Simulation summary

Compound; System; Functional; Remark; Result
free-standing Hf₀.₅Zr₀.₅O₂ slab (parent phase: polar orthorhombic Pca21, orientation: (100), cation layers: 6); polarization along the c axis, alternating Hf/Zr layers, coverage of 1 NH₃ per 26 Å² on each surface; r2SCAN+rVV10; not checked against measurements; "avg. OH–cation bond length (CN 2, positive polar face) 2.15 Å; mean Bader charge of μ_2-OH on the face at the positive end of the polarization -0.70 e"
free-standing ZrO₂ slab (parent phase: polar orthorhombic Pca21, orientation: (111), cation layers: 10); P along c, adsorption of 1 OH⁻ on the P+ surface and 1 H⁺ on the P− surface per 46 Å²; r2SCAN+rVV10; not checked against measurements; "avg. OH–cation bond length (CN 2, positive polar face) 2.27 Å; mean Bader charge of μ_2-OH on the face at the positive end of the polarization -0.70 e"
unsupported 6-cation-layer slab model of the brookite TiO₂ (100) surface; reference cell for hkl: 9.2 × 5.4 × 5.1 Å, adsorbate loading per face: 3 HF per 28 Å²; r2SCAN+rVV10; not checked against measurements; "mean metal–ligand bond length of surface OH species attached to 2 metal centres 1.94 Å; average Bader charge of surface OH bonded to 2 cations -0.55 e; average net Bader charge of surface H₂O not coordinated to any cation 0.08 e"
a free-standing (011) film of 8 cation layers cut from polar orthorhombic (Pca21) HfO2; polar axis c, with 2 H2O taken up on each face per 37 Å² cell; r2SCAN+rVV10; not checked against measurements; "⟨d(M–OH)⟩ for μ_2-OH on the P− face 2.17 Å; ⟨q_Bader⟩ for OH coordinated by 2 cations on the negative polar face -0.71 e; mean M–(μ_1-H₂O) distance on the P− side 2.23 Å; average Bader charge of H₂O coordinated to 1 cation on the negatively polarized surface 0.03 e"
free-standing θ-Al₂O₃(001) slab (C2/m) with 6 cation layers; indexed with a = 11.8 Å, b = 2.9 Å, c = 5.6 Å, (2×1) slab, each surface with 2 adsorbed HCl per 34 Å²; r2SCAN+rVV10; not checked against measurements; "mean metal–ligand bond length of surface OH species attached to 2 metal centres 1.84 Å; average Bader charge of surface OH bonded to 2 cations -0.85 e"